First-principles data

compound, space group, system, functional, remark, "lowest resonant phonon-scattering frequency (sharp or broad, from the scattering phase shifts) [THz]"
4H-SiC, P6₃mc, "Zn interstitial, 4H polytype, charge state +2", HSE06 (partly with r2SCAN force constants) + T-matrix, not checked against measurements; the defect's scattering is probably a little low; a charged defect's resonance can depend on the cell's size, 5.5